We ran DFT (PBEsol) on the AlIr₂Ta₂Sb(112) surface [No. 122] (remark: may be polar) and found that its surface energy is 2.11 J/m².
We ran DFT (r2SCAN) on the SnHfBa₂O₆(100) surface [No. 225] and found that its surface energy is 1.23 J/m².